First-principles data

According to transition-state theory on rev-vdW-DF2//r2SCAN+rVV10, tricarbonyl(trimethylenemethane)ruthenium adsorbed on a full inhibitor layer of octylphosphonic acid (bound by OctPO3H2 → PC8H18O3* + ½ H2; 5.7 per nm²) on clean Ru(0001) (1.57 nm² supercell, gas pressure 10 Pa) (remark: not checked against measurements; with estimated vibrations) has a log10 of the equilibrium fractional coverage by the intact molecule, ignoring reactions (250 °C) of -11.6.

According to transition-state theory on r2SCAN+rVV10, tricarbonyl(2,3-dimethylbutadiene)ruthenium adsorbed on chlorinated monoclinic HfO2(-111) surface with 2.3 terminal and 6.9 bridging Cl atoms per nm² (1.31 nm² supercell, gas pressure 10 Pa) (remark: not checked against measurements; includes the strain of a crowded layer) has a log10 of the equilibrium fractional coverage by the intact molecule, ignoring reactions (250 °C) of -9.1.

At the transition-state theory on rev-vdW-DF2//r2SCAN+rVV10 level, H2 adsorbed on amorphous SiO2 with 4.1 OH per nm², carrying the product of O-H* + Ru(acac)2(CO)2 → O-Ru(acac)(CO)2* + Hacac (1.45 nm² supercell, gas pressure 10 Pa) (remark: not checked against measurements; one patch of a glass that a learned potential made; the precursor's own reaction is doubtful; the slab has a lower form) shows a log10 of the equilibrium fractional coverage by the intact molecule, ignoring reactions (250 °C) of -4.9.

At the transition-state theory on HSE06-D3(BJ)//r2SCAN+rVV10 level, HfCl4 adsorbed on a full inhibitor layer of aniline (bound by aniline + OH* → C6H6N* + H2O; 4.9 per nm²), less one molecule per cell, on hydroxylated wurtzite ZnO(0001), with 5.6 bridging OH per nm² (1.44 nm² cell, gas at 10 Pa) (remark: not checked against measurements; the polar slab has an unscreened field; with estimated vibrations) shows a log10 of the equilibrium fractional coverage by the intact molecule, ignoring reactions (250 °C) of -6.6.